First-principles data

[HSE] LT-TiPtGe, +1.5% [110] uniaxial strain, lateral dimensions fixed: calculated smallest direct gap = 2.458 eV
[N12] ordered Ga0.5Al0.5N [No. 123], uniaxial strain ∥ [100]: +1.5%: volume = 8.7 Å³ per atom
[RPA@r2SCAN] KC2N2Br [No. 12] (remark: doubtful: it includes the strain energy of another functional's geometry): formation energy = 0.03 eV per atom
[DFT-LDA] KTaF6 [No. 225] (remark: without LO-TO splitting): highest zone-center phonon frequency = 714 cm⁻¹
[PET-OMat-S (machine-learned potential)] TaNbMn [No. 74]: formation energy = -0.03 eV per atom
[PET-OMat-S (machine-learned potential)] IrGe2 [Pnnm] (remark: without LO-TO splitting): highest zone-center phonon frequency = 258 cm⁻¹
[GGA-PBEsol] Au2AgNiIn2 [No. 5]: density = 12.28 g/cm³, mean distance to the nearest neighbour = 2.642 Å, lattice constant a = 8.936 Å, lattice constant b = 5.289 Å, lattice constant c = 5.286 Å, β of the conventional cell = 121.2 °
[GGA-PBEsol] LaScS2 [No. 160]: elastic constant C33 = 165.6 GPa, elastic constant C44 = 71.47 GPa, Drude plasma energy (mean over directions) = 2.783 eV, Drude plasma energy (in the basal plane) = 3.081 eV, Drude plasma energy (along c) = 2.064 eV, resistivity times mean free path, ρλ (mean over directions) = 30.94 10⁻¹⁶ Ω m²